Computed values

Task: estimate the GGA-PBE result for an O4 Ta1 Ti1(010) slab (Cmmm) (slab thickness = 13.6 Å).
Answer: net magnetization 0.12 Bohr magnetons per atom

Task: estimate the GGA-PBE result for a NiAs-type AlAs(11-20) slab (slab thickness = 5.6 Å).
Answer: work function φ 5.27 eV

Task: estimate the PBE+D3(BJ) result for a sheet of WSTe (P63mc) (4 layers).
Answer: cleaving energy 0.89 J/m²

Task: estimate the DFT-LDA result for an orthorhombic NiSi(001) slab (Pnma) (slab thickness = 8.4 Å).
Answer: average DOS within approximately ±0.2 eV of the Fermi level 0.506 states/eV per atom

Task: estimate the GGA-PBE result for Al2 C4 Mo3 Ti3 (P3m1).
Answer: average DOS within approximately ±0.4 eV of the Fermi level 0.428 states/eV per atom, VRH shear modulus G 132.5 GPa, Hill-averaged Young's modulus 325.2 GPa, elastic stiffness c11 369.7 GPa, elastic stiffness c12 109.6 GPa and elastic stiffness c13 122.3 GPa

Q: What does r²SCAN give for a neutral vacancy on the Ti sublattice in Ag1 P4 Ti1 Zn3 (P-43m) (36-atom supercell)?
A: The average DOS within approximately ±0.4 eV of the Fermi level is 0.498 states/eV per atom.

Task: estimate the HSE result for the (10-10) surface of cinnabar (HgS) (P3221) (11.9 Å film).
Answer: calculated band gap 2.54 eV
In experiments on bulk HgS (red HgS, P3121), the band gap is 2.1 eV.

Q: What does HSE06@PBE give for the (010) surface of YAl3N4 (Cm) (8.2 Å film)?
A: The calculated E_g (direct) is 3.053 eV.